Calculated properties

Within r2SCAN+rVV10//rev-vdW-DF2, the reaction HBr* + O* → OH* + Br* on Si-terminated hexagonal MoSi2(10-11) (remark: the same calculation in rev-vdW-DF2 missed its lab check) is found to have an activation barrier from the separately adsorbed reactants of 0.19 eV.

An O vacancy holding one H (charge 0; as H on metal; the missing O was bonded to 1 In and 3 Zn; nearest metals Zn at 1.9 Å, Zn at 2.0 Å, In at 2.2 Å, Zn at 2.2 Å and Zn at 3.1 Å) in amorphous InGaZnO_x (In/Ga/Zn molar ratio 5/1/6) was studied in HSE06 on r2SCAN geometries (remark: not checked against measurements; a learned potential made the glass; it may ionize in a larger cell; this form is never the stable one in HSE06), where its standard deviation of the whole ESR pattern from In, Ga and H hyperfine splittings equals 40.7 mT, its standard deviation of the whole ESR pattern from In, Ga and H hyperfine splittings (without the nucleus that adds most) equals 31.0 mT and its participation ratio of the spin (as a share of a cell of about 160 atoms) equals 0.086.

an isolated slab with 8 metal-atom layers built from bulk ferroelectric Pca21 Hf0.5Zr0.5O2 in the (011) orientation (polar axis [001], Hf planes alternating with Zr planes, NH-for-O substitution at a coverage of 3 per 37 Å² on each surface) was studied in r2SCAN+rVV10 (remark: not checked against measurements; includes the effect of the field from its faces' net charge; it may have no barrier to the lower form; only metastable), where its excess energy per surface area (mean of both faces, relative to the crystal and free NH3 and H2O at 0 K) equals 3.314 J/m², its energy relative to the bulk monoclinic (P21/c) phase and free NH3 and H2O at 0 K equals 1007.9 meV per cation and its energy above the lowest structure found for this film equals 9 meV per cation.

the I2 stacking fault on (0001) in a random wurtzite Ga0.833In0.167N alloy (in the absence of segregation) was studied in r2SCAN (remark: this method missed its lab check), where its fault energy equals 61.9 mJ/m².